First-principles data

compound & space group & case & functional & remark & EA [eV] \\
\hline
Rb5H3Cl2 & C2/m & (100) surface, 12.5 Å film & r²SCAN & - & 0.83 \\
Cu2GeO3 & Cc & (010) surface, 5.3 Å film & HISS & - & 4.06 \\
Sb₂SSe₂ & R3m & 2D slab, 1-layer slab & r2SCAN+D3(BJ) & doubtful & 5.06 \\
GaAlNAs & Pmn21 & (110) surface, 12.6 Å film & HSE & - & 5.01 \\
Cs₂BeO₂ & C2/m & (010) facet, 5.9 Å thick film & GGA-PBEsol & - & 1.03 \\
NbS₂H & - & Te-on-S substitution (TeS) in a sheet, 1-in-18 replacement & r²SCAN & doubtful & 4.39 \\
Ag3GeS4 & Pmn21 & (110) surface, 10.2 Å film & GAM & - & 5.83 \\
Be₃N₂ & - & slab cut parallel to the (101̄0) plane, thickness: approx. 7 Å & HISS & - & 1.81 \\
BaAl₂Te₄ & P4/nbm & (100) facet, 4.2 Å thick film & HISS & - & 2.89 \\
MgSc₂SnO₆ & P3̄m1 & (101̄0) facet, 8.7 Å thick film & GGA-PBEsol & - & 4.04 \\
ZnHfN₂ & P3m1 & (112̄0) facet, 8.1 Å thick film & GGA-PBEsol & - & 2.36 \\
Cu₂O₃ & Fdd2 & (010) facet, 14.9 Å thick film & HLE16 & - & 8.49 \\
In₂TiF₆ & C2/m & (010) facet, 15.0 Å thick film & HSEsol & - & 4.23 \\
SnAs & R3m & 2D slab, 3 monolayers & HSEsol+SOC & doubtful & 4.39 \\
NiTaO₄ & I4₁md & (110) facet, 4.6 Å thick film & r2SCAN+rVV10 & - & 6.48 \\
BaCu₂Sb₂Se₆ & P1̄ & (010) facet, 6.8 Å thick film & HSE & - & 4.54 \\